{"formula": "Mg3VO4", "sg": "P2/c", "xc": "evGW0@r2SCAN", "calculated energy band gap [eV]": 3.41}
{"formula": "CuAu-ordered InGaP₂", "case": "under uniaxial strain of +0.5% in the [001] direction", "xc": "LDA", "calculated energy band gap [eV]": 0.70, "measured": "unstrained InGaP2 (phase not stated): band gap 1.8 eV"}
{"formula": "CV₂", "sg": "P3̄m1", "case": "under uniaxial strain of +3% in the [0001] direction", "xc": "SCAN", "calculated energy band gap [eV]": 0.00, "measured": "unstrained VC0.5 (alloy, orthorhombic, Pbcn): band gap 0 eV (a metal, no gap)"}
{"formula": "Na2HgBr2I2", "sg": "P1", "case": "on the lattice of Ag2HgBr2I2", "xc": "TM", "calculated energy band gap [eV]": 2.39}